The reaction O-H* + InBr3 → O-InBr2* + HBr (first ligand exchange) on OH-covered bixbyite In₂O₃(111), bridging OH site density 3.4 per nm² (lateral cell area of 1.78 nm²) was studied in HSE06-D3(BJ)//r²SCAN+rVV10 (remark: r2SCAN+rVV10 missed its lab check on barriers; the saddle may be that of another motion), where its activation barrier (from the adsorbed state) equals 2.07 eV, its transition-state energy (relative to the separated reactants) equals -0.66 eV, its reverse barrier (from an intermediate) equals 0.41 eV and its overall barrier (largest rise from any state to a later one, desorption included) equals 2.42 eV.
Within LAK on r²SCAN geometries, an In atom (bonded to 5 O; to 6 O without the defect; 2.45 Å from the defect) at an O vacancy (charge 0; the missing O was bonded to 3 In and 1 Ga; nearest metals In at 1.5 Å, Ga at 1.8 Å, In at 2.3 Å, In at 2.4 Å and Zn at 3.0 Å) in amorphous In-Ga-Zn-O (In:Ga:Zn = 3:1:2) (remark: such values missed their lab check, which had only other elements; a learned potential made the glass; it may ionize in a larger cell) is found to have a quadrupole coupling C_Q of ¹¹⁵In of -125 MHz.